Computed values

| Formula | Symmetry | System | Theory | Remark | Result | experimental value |
|---|---|---|---|---|---|---|
| C14H4S12 | P-1 | +2.4% biaxial strain in the (010) plane, other dimensions held | rVV10 | - | electron effective mass 2.84 m₀ | - |
| Zr2NbPtS8 | Imm2 | - | r2SCAN+D3(BJ)-ATM | - | V/N 21.2 Å³/atom | - |
| Cr13CoIr2 | P4/mmm | on the lattice of Fe13CoIr2 | DFT (r2SCAN) | doubtful | magnetic moment per atom 0.55 μB per atom | - |
| ordered HgSe$_{0.8}$Te$_{0.2}$ | R3m, #160 | constrained to the Cd$_{5}$Se$_{4}$Te lattice | PBEsol0 | doubtful: the k-mesh, or the interpolation on it, may be too coarse | computed minimum direct band gap 0.245 eV | - |
| Hf$_{3}$N$_{4}$Sc$_{2}$ | P$\bar{3}$m1, #164 | - | hybrid DFT (HSE06) | - | V/N 12.7 Å³/atom | - |
| NiPt$_{4}$RuSi$_{4}$ | Amm2, #38 | - | DFT (PBEsol) | - | formation energy from the elements -0.61 eV atom⁻¹ | - |
| Ag$_{3}$Co$_{6}$Ru | P3m1, #156 | - | MACE-MPA-0 (machine-learned potential) | - | frequency of the lowest Γ-point optical mode (negative values denote imaginary frequencies) 26.87 cm-1 | - |
| Mg$_{2}$O$_{8}$V$_{3}$ | C2/m, #12 | +3% biaxial (001) strain at constant perpendicular cell length | MACE-MPA-0 (machine-learned potential) | - | elastic strain energy 16.05 meV/atom; avg. in-plane stress (+ = tension) 7.208 GPa | - |
| Al$_{3}$Cd$_{2}$GaSe$_{8}$ | C2, #5 | - | hybrid DFT (HSE06) | - | V/N 26.2 Å³/atom | - |
| Mo$_{4}$Ni$_{3}$Rh$_{3}$ | P3m1, #156 | - | optPBE-vdW | - | density of states N(E) averaged over approximately E$_{F}$ ± 0.2 eV 1.396 states/eV per atom; near-E$_{F}$ spin polarization -3.49 %; largest single-site spin moment (m$_{max}$) 0.167 μB | - |
| Hf3NiC | Cmcm | - | DFT (PBEsol) | - | formation energy from the elements -0.63 eV atom⁻¹ | - |
| Se$_{4}$SiZr | I4$_{1}$/a, #88 | - | SevenNet-l3i5 (machine-learned potential) | - | c$_{44}$ 21.68 GPa; ν$_{H}$ 0.350; v$_{L}$ (polycrystal) 4.714 km/s; shear sound speed (polycrystalline) 2.262 km/s; elastic-constant Debye temperature T$_{D}$ 266.6 K | - |
| B2 CoTi | - | - | DFT-LDA | - | density of states N(E) averaged over approximately E$_{F}$ ± 0.2 eV 1.302 states/eV per atom; mean magnitude of the group velocity on the Fermi surface 3.388 10⁵ m/s; largest single-site spin moment (m$_{max}$) 0.000 μB | - |
| AuIr$_{2}$Lu$_{2}$Mg$_{3}$Y | Amm2, #38 | - | MS2 | - | density of states N(E) averaged over approximately E$_{F}$ ± 0.2 eV 0.569 states/eV per atom | - |
| ordered PbS$_{0.25}$Te$_{0.75}$ | R$\bar{3}$m, #166 | +3% biaxial (0001) strain at constant perpendicular cell length | DFT (PBEsol) | - | electron effective mass 0.28 m₀ | - |
| As$_{6}$GaP$_{2}$Sb$_{7}$ | Pmm2, #25 | constrained to the In$_{7}$GaP$_{2}$As$_{6}$ lattice | DFT (r2SCAN) | - | mean nearest-neighbor separation 2.633 Å; average nearest-neighbor distance at the 4-coordinate Sb site 2.779 Å | - |
| Sn3SeTe2 | C2/c | -1.6% biaxial strain in the (001) plane | DFT (r2SCAN) | - | longest Sn bond length in the first coordination shell 3.219 Å; lattice strain Δd/d$_{0}$ of the (001) planes 1.739 % | - |
| ordered HfSe$_{0.75}$Te$_{1.25}$ | - | atomically thin sheet, +1.5% equibiaxial in-plane strain | rev-vdW-DF2 | doubtful | electron affinity 4.91 eV | - |
| C$_{10}$H$_{10}$Br$_{6}$IN$_{2}$P | C2/m, #12 | - | rVV10 | without LO-TO splitting | ω$_{max}$(Γ) 3127 cm-1 | - |
| Al$_{2}$B$_{2}$Cr$_{3}$ | Cmmm, #65 | - | optPBE-vdW | not the ground state | density of states N(E) averaged over approximately E$_{F}$ ± 0.2 eV 0.656 states/eV per atom; near-E$_{F}$ spin polarization -17.62 %; largest single-site spin moment (m$_{max}$) 2.142 μB | - |
| Ag$_{3}$KO$_{6}$Rb$_{2}$ | C2/m, #12 | ordered C2/m structure with 67% unlike-atom pairs | hybrid DFT (HSE06) | - | energy relative to the P2/m ordering 0.154 meV/atom | - |
| In$_{5}$Sn$_{3}$ | P4/mmm, #123 | - | DFT (r2SCAN) | - | formation energy from the elements 0.09 eV atom⁻¹ | - |
| Cs3Na3Sb2 | P3m1 | - | MACE-MPA-0 (machine-learned potential) | - | bulk modulus B$_{0}$ 10 GPa | - |
| W2V2S5Te3 | Pm | -0.75% biaxial strain in the (100) plane | OFR2 | - | density of states N(E) averaged over approximately E$_{F}$ ± 0.4 eV 0.537 states/eV per atom | - |
| Pd$_{5}$Re | Cmmm, #65 | +2.4% biaxial (001) strain at constant perpendicular cell length | hybrid DFT (HSE06) | - | computed band gap 0.00 eV | - |
| As$_{6}$Ga$_{4}$In$_{3}$P | Cm, #8 | - | DFT (r2SCAN) | - | formation energy from the elements -0.41 eV atom⁻¹ | - |
| As$_{2}$Ga$_{2}$In$_{5}$Sb$_{5}$ | R3m, #160 | - | PET-OMat-S (machine-learned potential) | without LO-TO splitting | ω$_{max}$(Γ) 201 cm-1 | - |
| MoTi$_{3}$ | Cmcm, #63 | - | RPA@r2SCAN | - | ΔE (vs. Immm phase) 18.02 meV/atom | - |
| rhombohedral Bi | R-3m | -1.5% uniaxial strain along [11-20] | hybrid DFT (HSE06) | - | computed band gap 0.00 eV | unstrained Bi (R-3m): smallest direct gap 0.01 eV (0 K, L-point gap of a semimetal, indirect band overlap) |
| Br$_{2}$CsH | I4/mcm, #140 | +0.75% shear deformation between [110] and [001] | DFT (r2SCAN) | - | computed minimum direct band gap 5.247 eV | - |
| LaAlTiO5 | C2/c | +3% biaxial strain in the (001) plane | hybrid DFT (HSE06) | - | cell parameter a 7.052 Å; unit-cell parameter b 9.209 Å; cell length c 7.092 Å; density 4.682 g/cm^3; mean nearest-neighbor separation 1.885 Å; shortest La–neighbor distance in the first coordination shell 2.333 Å | - |
| Ca$_{3}$Ga$_{3}$O$_{14}$SbSi$_{2}$ | P321, #150 | +3% biaxial (0001) strain at constant perpendicular cell length | DFT (PBEsol) | - | electron effective mass 0.43 m₀ | - |